At the RPBE level, a neutral Ta-on-Y antisite in YTaO4 (P21) (24-atom cell, from the pure elements) (remark: doubtful: it includes the strain energy of another functional's geometry) shows a ΔEf of 4.52 eV. According to DFT-PBEsol, the (112̄0) ZnSiSb₂ surface (R3m, No. 160) (4.3 Å thick) (remark: doubtful: it includes the strain energy of another functional's geometry) has a γ_surf of 0.45 J/m². At the DFT-PBE level, the (110) chalcopyrite magnesium silicon nitride surface (4.9 Å thick) shows an average distance from each atom to its closest neighbor of 1.773 angstrom, a film thickness t from the outermost nuclear positions of 3.639 angstrom and a min. internuclear distance of 1.646 angstrom. At the DFT (LDA) level, ordered YTa₀.₅Nb₀.₅O₄ (P1, No. 1) (remark: doubtful: it includes the strain energy of another functional's geometry) shows an enthalpy of formation of -3.65 eV/atom. At the PBE+D3(BJ) level, a freestanding sheet of ordered Sb₂Se₀.₅Te₂.₅ (C2/m, No. 12) (2-layer) shows a computed band gap of 0.32 eV. At the r2SCAN+rVV10 level, S substituting for Br (2-fold site) in Cd2YBiO4Br2 (Pm) (25% S) shows a total magnetic moment per cell of 1 Bohr magnetons and a maximum spin magnetic moment on a single atom of 0.389 Bohr magnetons. At the DFT-PBE level, the (11-20) surface of CdScInO4 (R3m) (5.2 Å film) shows a γ_surf of 0.98 J/m². At the PET-OMat-S (machine-learned potential) level, CuNi₁₁Al₄ (Pm3̄m, No. 221) shows an enthalpy of formation of -0.38 eV/atom. At the DFT-PBE level, Sr2HfTiO6 (I4/m) (remark: doubtful) shows a CBM effective mass of 0.77 m0. At the vdW-DF-C09 level, Ti₂AlN MAX phase shows an average DOS within approximately ±0.4 eV of the Fermi level of 0.443 states/eV per atom. According to DFT-PBEsol, the (010) ordered AlP₀.₇₅As₀.₂₅ surface (Cm, No. 8) (9.8 Å thick) has a γ_surf of 0.94 J/m². According to DFT (r2SCAN), the (100) rutile vanadium dioxide surface (P4₂/mnm, No. 136) (4.5 Å thick) has an E_vac − EF of 5.68 eV. Measurements on VO2 (P21/c) find a work function of 4.81 eV.